DFT results

Formula; Space group; Functional; Result
Ti₂SO₃; #38; DFT (PBEsol); mean separation ⟨d⟩ between sulfur and its 3 closest neighbors 2.367 Å
ZrTi₃S₈; #8; DFT (PBEsol); mean separation ⟨d⟩ between sulfur and its 3 closest neighbors 2.439 Å
HfZrSO₃; #38; DFT (PBE); mean separation ⟨d⟩ between sulfur and its 3 closest neighbors 2.529 Å
W3MoSe5STe2; Pm; r2SCAN+D3(BJ); "mean separation ⟨d⟩ between sulfur and its 3 closest neighbors 2.417 Å; mean separation ⟨d⟩ between selenium and its 3 closest neighbors 2.536 Å"
Sb₄Se₃S₃; #12; PBE+D3(BJ); mean separation ⟨d⟩ between sulfur and its 3 closest neighbors 2.744 Å
La8O4SeS7; Pm; DFT (PBEsol); "mean separation ⟨d⟩ between sulfur and its 3 closest neighbors 2.876 Å; mean separation ⟨d⟩ between selenium and its 3 closest neighbors 3.041 Å"
WMo₂VSO₇; #8; PBE+D3(BJ); "mean separation ⟨d⟩ between sulfur and its 3 closest neighbors 2.340 Å; mean separation ⟨d⟩ between oxygen and its 3 closest neighbors 2.021 Å"
BiSb3Se2S4; Cm; PBE+D3(BJ); mean separation ⟨d⟩ between sulfur and its 3 closest neighbors 2.779 Å
Ti₂S₃O; #38; DFT (PBEsol); mean separation ⟨d⟩ between sulfur and its 3 closest neighbors 2.394 Å